Within r2SCAN with hybrid band edges, an a-La0.6Lu0.4O1.5/1L MoS2 stack (remark: a learned potential made the glass; this method failed its lab check) is found to have a conduction-edge offset (La0.6Lu0.4O1.5 relative to MoS2) of 3.672 eV and a valence-edge offset (barrier for holes) of -0.515 eV. Within r2SCAN+rVV10 with HSE06 band edges, a cubic Mo(111) contact to cubic Li2Te(111) (remark: this method failed a lab check: a barrier's change between two metals on one substrate) is found to have an E_c − E_F at the interface of 0.05 eV and an E_F − E_v at the interface of 2.87 eV. LaH2/c-BN(001) was studied in r2SCAN with HSE06 band edges (remark: this method failed its lab check), where its E_c − E_F at the interface equals 3.87 eV and its E_F − E_v at the interface equals 1.91 eV. Within r2SCAN+rVV10 with HSE06 band edges, W(110) on a ThO2(111) substrate is found to have an E_c − E_F at the interface of 2.00 eV. Within r2SCAN with HSE06 band edges, VSi2 on GaAs(110) (remark: this method failed a lab check: a barrier's change between two contacts on one III–V crystal; this method failed a lab check: a barrier's change between two nitrides or other such compounds on Si or Ge) is found to have an E_c − E_F at the interface of 0.59 eV and an E_F − E_v at the interface of 0.63 eV. Within r2SCAN with HSE06 band edges, Nb5Si3/Si(001), with interfacial As (remark: this method failed its lab check) is found to have an E_c − E_F at the interface of 0.40 eV and an E_F − E_v at the interface of 0.72 eV. Within r2SCAN with HSE06 band edges, NbRh3 on Ge(001) (remark: this method failed its lab check) is found to have an E_c − E_F at the interface of 0.54 eV and an E_F − E_v at the interface of 0.12 eV. Within r2SCAN with hybrid band edges, an a-Hf0.7In0.3O1.85/GaN stack (remark: a learned potential made the glass; this method failed a lab check: barrier for electrons) is found to have a conduction-edge offset (Hf0.7In0.3O1.85 relative to GaN) of 0.535 eV. Ag(001) on a baddeleyite-type HfO2(001) substrate was studied in r2SCAN+rVV10 with HSE06 band edges, where its E_c − E_F at the interface equals 1.53 eV. interstitial fluorine at the C54 TiSi2(311)/Si(111) interface (1.3×10¹⁴ cm⁻²) was studied in r2SCAN (remark: another sort of site lies lower; an idealized interface; this method failed its lab check), where its n-type Schottky barrier height equals 0.30 eV and its p-type Schottky barrier height equals 0.48 eV. RhSi/Si(111), with interfacial N was studied in r2SCAN with HSE06 band edges (remark: this method failed its lab check), where its E_c − E_F at the interface equals 0.65 eV and its E_F − E_v at the interface equals 0.47 eV. monolayer GaTe on Al(110) was studied in r2SCAN+rVV10 with HSE06 band edges (remark: this method failed a lab check: a barrier's change between two contacts, against spectra), where its E_c − E_F at the interface equals 0.511 eV and its E_F − E_v at the interface equals 1.611 eV.